Computed values

HSE run on tetragonal BaTiO3 in P4mm, #99, Na at an interstitial site (Na_i), using elemental reference phases for the atomic chemical potentials (remark: the perfect host is probably unstable at 0 K; a lower state may be missing; not checked against measurements) finished: formation energy for E_F in the middle of the band gap = 1.52 eV, energetically most favorable charge state, Fermi level halfway between VBM and CBM = 1 e, formation energy (charge +1, Fermi level at VBM) = -0.17 eV